DFT results

| Crystal | Symmetry | Case | Theory | Result |
|---|---|---|---|---|
| CoPt<sub>3</sub> | No. 221 | Ta<sub>Co</sub>, 1 in 8 | r2SCAN+rVV10 | density of states within about 0.4 eV of the Fermi energy 0.767 states/eV per atom; spin polarization near E<sub>F</sub> -12.08 %; max. atomic spin moment m<sub>s</sub> 2.339 μB |
| tungsten(IV) telluride | - | Se<sub>Te</sub> in a sheet, 4.17% Se | HISS+SOC | calculated largest eigenvalue gap in the neighborhood of the Fermi level 1.292 eV; calculated energy gap between occupied and unoccupied states 1.292 eV |
| Sc<sub>6</sub>IrSb<sub>2</sub> | No. 189 | - | PBEsol | calculated bandgap 0.0 eV |
| FeNb<sub>2</sub>Te<sub>5</sub>S | No. 8 | - | rVV10 | ρ 6.288 g/cm^3; average nearest-neighbor distance 2.629 Å; cell parameter a 14.11 Å; lattice constant b 3.558 Å; cell length c 11.19 Å; interaxial angle β in the conventional cell 121.0 degrees |